{"compound": "CaNd₃Te₄", "space_group": "#221", "method": "r²SCAN", "width of the clear window above the lowest plasmon [eV]": 0.00, "width of the hyperbolic range of photon energy [eV]": 0.00, "chroma C*": 27, "lightness L*": 36, "redness a*": 17, "yellowness b*": -20}